Computed values

ωB97M-V//ωB97X-D3(BJ) gives the gas-phase dissociation HfF2(NMe2)⁺ → HfF(NMe2) + F⁺ (remark: not checked against measurements) an E_diss at 0 K of 17.31 eV.

ωB97M-V//ωB97X-D3(BJ) predicts that the gas-phase dissociation AcOEt⁻ (in loosely held pieces) → CH3C(O)OCH2⁻ + CH3 (parent molecule: ethyl acetate) (remark: not checked against measurements; the ion is at best metastable) has an E_diss at 0 K of 2.89 eV.

ωB97M-V//ωB97X-D3(BJ) gives the gas-phase fragmentation [CuHF]⁺ (rearranged structure) → [CuF]⁺ + H (remark: not checked against measurements) an E_diss at 0 K of 5.15 eV.

ωB97M-V//ωB97X-D3(BJ) gives the gas-phase dissociation Ta(NEt)I3⁻ → Ta(NEt)I2⁻ + I (remark: not checked against measurements; a ground state's spin is unsure) an E_diss at 0 K of 3.55 eV.